Computed values

Formula	Space group	Functional	Calculated lowest direct bandgap [eV]
triclinic Cs₂RbYF₆	P1̄	r2SCAN	7.40
monoclinic Li₃PO₂S₂	P2₁/c	HSE06	5.01